DFT results

Task: estimate the r²SCAN result for Cu<sub>3</sub>Si (space group Pmmn).
Answer: interband ε2 (0.5 eV) 67, interband ε2 (0.75 eV) 26, interband ε2 (1 eV) 15, interband ε2 (1.25 eV) 8.7, interband ε2 (1.5 eV) 5.8 and interband ε2 (2 eV) 7.3

Task: estimate the r²SCAN result for Zr2Pt2In (space group P4/mbm).
Answer: interband ε2 (3 eV) 16 and interband ε2 (5 eV) 11